We ran transition-state theory on optB88-vdW//r²SCAN+rVV10 (no better than guessing on published processes) on the initial uptake of MoCl5 after the inhibitor tris(dimethylamino)(methyl)silane (100 Pa; a layer with a one-molecule gap in each cell wherever it stays) on clean Mo(110) vs. a-Si<sub>3</sub>N<sub>4</sub> bearing 4.3 NH<sub>2</sub>/nm² and 4.3 NH/nm² (10 Pa precursor partial pressure) (remark: r2SCAN+rVV10 missed its lab check on sticking probabilities; first steps on ideal surfaces, not a film's selectivity; one patch of a glass that a learned potential made; the slab has a lower form; this approach missed its lab check on selectivity; uptake on Mo(110) may be too high; uptake on Si3N4 may be too high) and found that its log10[uptake rate on Mo(110) / uptake rate on Si<sub>3</sub>N<sub>4</sub>] at 250 °C is 0.0 and its log10[uptake rate on Mo(110) / uptake rate on Si<sub>3</sub>N<sub>4</sub>] at 400 °C is 0.0.